DFT results

* PuFeAcO6 (space group P312): r²SCAN+U minimum Fe–O interatomic distance 2.04 Å, minimum Pu–O interatomic distance 2.06 Å, minimum Ac–O interatomic distance 2.54 Å
* InCo2La (space group Pmma): r²SCAN shortest Co–Co bond length 2.44 Å, minimum La–Co interatomic distance 2.77 Å, minimum Co–In interatomic distance 2.78 Å
* PbNaRbSe2 (space group C2/m): r²SCAN+rVV10 minimum Na–Se interatomic distance 2.75 Å, minimum Pb–Se interatomic distance 2.84 Å, minimum Rb–Se interatomic distance 3.34 Å
* InCo2Np2 (space group P4/mbm): r²SCAN minimum Np–Co interatomic distance 2.74 Å, minimum Co–In interatomic distance 2.96 Å